TM run on CaAg2S2 (P-3m1), (10-11) surface, 9.5 Å film finished: CBM depth below vacuum = 3.5 eV
GGA-PBEsol run on Ti₂HfSiO₈ (Cmm2), (100) face, 9.6 Å thick film finished: CBM depth below vacuum = 6.1 eV